Calculated properties

compound; case; functional; remark; result
single gas-phase pair of neutral Se and Ag atoms; lowest electronic state found; scalar-relativistic r²SCAN; -; highest occupied molecular orbital energy at a separation of 2.2 Å -5.24 eV
a-InGaZnO (In:Ga:Zn = 2:2:1); "O atom (bonded to 3 In; 2.62 Å from the defect) at interstitial H (charge -1; as H on metal; nearest metals In at 1.8 Å, In at 1.9 Å, Ga at 2.7 Å, Ga at 3.2 Å and In at 3.4 Å)"; LAK on r²SCAN geometries; "such values missed their lab check; a learned potential made the glass; usually not the lowest form at this charge"; C_Q(¹⁷O) 4.75 MHz
C2H2* dissociation to CHC* + H* on O/Mo(110) with 10.7 O atoms/nm²; 1.12 nm² cell; rev-vdW-DF2; "the layer has a lower arrangement that the search missed; the layer rearranges into a higher form than its reference, and a lower one may exist"; "stretched C-H bond length in the TS geometry (bond breaking) 1.44 Å; magnitude of the imaginary vibrational wavenumber at the saddle point, slab kept rigid 984 cm⁻¹; net charge on the adsorbate at the saddle point (Bader partitioning) -1.14 e; ZPVE correction to the forward barrier height -0.18 eV"
gas-phase reaction Ni(CO)3(PEt3) → Ni(CO)3 + PEt3; -; a collision-limit estimate on PBE0-D3(BJ); not checked against measurements; "log10(k∞,max/s⁻¹) at 200 °C 2.7; log10(k∞,max/s⁻¹) at 300 °C 5.7; log10(k∞,max/s⁻¹) at 400 °C 7.7"
fluorinated monoclinic HfO2(-111), with 18.3 F per nm²; "N atom (bonded to 2 C and Si, and to Hf of the surface; one of 2 alike) of intact adsorbed SiMe2(NMe2)2, coverage 0.76 per nm²"; PBEsol ΔSCF on r²SCAN+rVV10 geometries; "not checked against measurements; the surface is metastable, as it has a lower form; a bond of the surface opens"; N 1s core-level shift with respect to N bound to 2 C and Si in gaseous bis(dimethylamino)dimethylsilane 2.82 eV
4H-SiC; F_C, on the quasi-cubic site of C, net spin 1 μB at charge 0 and 0 μB at charge -1, in a metastable form at charge -1; r²SCAN; "one charge would lose its carrier to a band; such values missed their lab check"; "Franck–Condon shift dFC in charge state 0, from the geometry of charge state -1 0.48 eV; Huang-Rhys parameter for charge state 0, from the relaxed geometry of charge state -1 9.8; effective vibrational quantum ħΩ at charge 0 along the generalized coordinate Q between charge states 0 and -1 43 meV; Franck–Condon shift dFC in charge state -1, from the geometry of charge state 0 0.31 eV; Huang-Rhys parameter for charge state -1, from the relaxed geometry of charge state 0 5.6; effective vibrational quantum ħΩ at charge -1 along the generalized coordinate Q between charge states 0 and -1 45 meV"
β-Si3N4(0001) termination carrying 6.0 NH2 + 6.0 NH per nm²; "C atom (in C9H17N2Zr; bonded to H, 2 C and Zr; one of 5 alike) of the adsorbed product of the step N-H* + ZrCp(NMe2)3 → N-Zr(C5H5)(NMe2)2* + HNMe2, coverage 0.67 per nm²"; r²SCAN ΔSCF on r²SCAN+rVV10 geometries; "its lab check passed, but had no case like this; the product may have lower forms"; C 1s binding energy (referenced to the vacuum level of the adsorbate-free surface, calibrated to one measured line) 288.95 eV
AlN(10-10), with one F on each top Al and one H on each top N, after adsorbing 1.1 HF per nm²; reaction HF(g) → HF(surface, split or whole), 0.93 nm² cell; HSE06//r²SCAN+rVV10; not checked against measurements; mean reaction energy between zero coverage and this coverage -0.36 eV